First-principles data

Ga2AlN2P (Imm2), (100) surface, 5.1 Å film | GAM | IP: 5.2 eV
Ba-Zn-Sn compound Ba₂ZnSn (P2₁/m, monoclinic), (010) facet, 7.2 Å film | HSE | IP: 2.8 eV
rhodium tantalum oxide RhTaO₄ (P2/c, monoclinic), (001) facet, 5.1 Å film | r²SCAN | IP: 5.9 eV
Rb2LiAlH6 (Fm-3m), (110) surface, 5.6 Å film | r2SCAN+D4+SOC | IP: 4.2 eV
Hf₃SSe₉Zr₂ (Cm, monoclinic), atomically thin sheet, 2 layers | rVV10 | IP: 5.7 eV
nickel platinum fluoride Ni₂PtF₈ (C2/m, monoclinic), (001) facet, 8.3 Å film | HSE (remark: not the ground state) | IP: 9.0 eV
lanthanum tungsten nitride La₂WN₄ (Fddd, orthorhombic), (001) facet, 6.6 Å film | GGA-PBEsol | IP: 5.0 eV
rubidium potassium cadmium arsenide RbKCd₂As₂ (P-3m1, trigonal), (11-20) facet, 11.3 Å film | GGA-PBEsol | IP: 3.9 eV
CoMoO₆Te, atomically thin sheet | GGA-PBEsol | IP: 5.9 eV
Mg3MoN4 (C2/m), (100) surface, 9.0 Å film | r2SCAN+D3(BJ) | IP: 5.0 eV
copper hafnium selenide Cu₂HfSe₃ (C2/m, monoclinic), (110) facet, 11.2 Å film | GGA-PBEsol | IP: 5.3 eV
CdTe (Pbca), (010) surface, 13.8 Å film | GGA-PBEsol | IP: 5.4 eV; vs lab value: CdTe (F-43m): ionisation energy = 5.72 eV
H₂O₆P₂Zr (P-3, trigonal), atomically thin sheet, 1 layer | HSE06+D3 | IP: 7.8 eV
magnesium zinc oxide Mg₂ZnO₃ (Cmc2₁, orthorhombic), (100) facet, 14.7 Å film | GGA-PBEsol | IP: 5.5 eV
CsZnInP2 (C2/m), (010) surface, 4.2 Å film | BEEF-vdW | IP: 4.1 eV
F₆GeSr(001) surface (Fm-3m, cubic), 12.6 Å film | WC | IP: 8.5 eV
zinc-blende CdSe(110) surface (F-43m, cubic), 8.6 Å film | DFT-LDA | IP: 5.8 eV; vs lab value: CdSe (wurtzite, P63mc): ionisation energy = 6.62 eV ((110) face, photothreshold)
EuOF (R-3m), (0001) surface, 12.8 Å film | r²SCAN | IP: 6.1 eV
SSn₅Te₄(11-20) surface (R-3m, rhombohedral), 6.6 Å film | GGA-PBEsol | IP: 4.4 eV
melilite-type Ba₂CuGe₂O₇(100) surface, 4.2 Å film | r²SCAN | IP: 4.9 eV
magnesium zinc oxide MgZnO₂ (P-4m2, tetragonal), (100) facet, 8.1 Å film | HSE | IP: 6.5 eV
Ga₂GeSe(110) surface (I-42d, tetragonal), 4.0 Å film | GGA-PBEsol | IP: 5.2 eV
magnesium tantalum nitride Mg₂TaN₃ (C2/c, monoclinic), (110) facet, 14.9 Å film | HSE | IP: 4.9 eV
Cu2HgSiS3Se (Cm), (010) surface, 3.9 Å film | r2SCAN+D3(BJ) | IP: 5.9 eV